{"compound": "BiInS₂", "space_group": "P2₁/m, No. 11", "method": "r²SCAN", "remark": "without scattering by electrons", "lattice contribution to the thermal conductivity along a at 300 K (Boltzmann transport, r2SCAN functional) [W/(m·K)]": 1.60, "b-axis κl at T = 300 K obtained by solving the BTE with the r²SCAN functional [W/(m·K)]": 2.53, "c-axis phonon thermal conductivity κph at T = 300 K (Boltzmann transport equation, r²SCAN meta-GGA) [W/(m·K)]": 1.72, "average lattice thermal conductivity κL at 300 K without isotope scattering (Boltzmann transport equation, r2SCAN) [W/(m·K)]": 1.96, "maximum directional lattice thermal conductivity at 300 K from the Boltzmann transport equation with r2SCAN [W/(m·K)]": 2.53}
{"compound": "Sc2Mg3", "space_group": "I4/mmm", "method": "r2SCAN+rVV10", "max. atomic moment [Bohr magnetons]": 0.26, "saturation magnetisation μ_0M_s [T]": 0.00, "spin polarization ratio at the Fermi energy (absolute value) [%]": 0.00, "energy change from FM to the most stable non-FM ordering [meV per magnetic atom]": -10}
{"compound": "BiMnS₂Cl(100) slab", "space_group": "Pnma, No. 62", "method": "r²SCAN", "E_surf [J m⁻²]": 0.30}
{"compound": "BaCa2O3", "space_group": "P-3m1", "method": "r²SCAN", "density ρ [g/cc]": 4.58, "E_compound − E_competing phases [meV atom⁻¹]": 88, "cohesive energy Ec [eV atom⁻¹]": 5.43}
{"compound": "GaRuO4", "space_group": "P21/c", "method": "r²SCAN", "net spin moment [Bohr magnetons per atom]": 0.00}
{"compound": "Te₂O₅ (ditellurium pentoxide)", "space_group": "P2₁, No. 4", "method": "AMSET without the carriers' screening of phonons (r2SCAN's bands fitted to HSE06's, with spin-orbit coupling)", "relative contribution of polar optical phonons to electron scattering in the pure crystal at 900 K [%]": 89, "AMSET n-type PF_best/PF_worst at 900 K and the optimal doping for the best axis": 93.9, "AMSET power factor at 900 K and optimal electron doping along the most favourable axis [μW/(cm K²)]": 5.7, "electrical conductivity at an electron concentration of 10¹⁹ cm⁻³ and 900 K (AMSET) [S/cm]": 3, "electron drift mobility μ computed using AMSET at a carrier density of 10¹⁹ cm⁻³ and 900 K [cm² V⁻¹ s⁻¹]": 2}
{"compound": "Zn₂GeTe₄", "space_group": "I-42m, No. 121", "method": "r2SCAN+rVV10", "density ρ [g/cc]": 5.60, "E_compound − E_competing phases [meV atom⁻¹]": 17, "cohesive energy Ec [eV atom⁻¹]": 2.80}
{"compound": "SrScIO₆", "space_group": "P312, No. 149", "method": "r²SCAN", "theoretical smallest direct band-gap energy Eg,dir [eV]": 3.38}